First-principles data

[MS2] tetragonal Sc₄CNO₂ (I4/mmm), Y at the Sc position (Y_Sc) (next to 1 C, 1 N and 4 O), 1 in 16: density of states within about 0.4 eV of the Fermi level = 0.192 states/eV per atom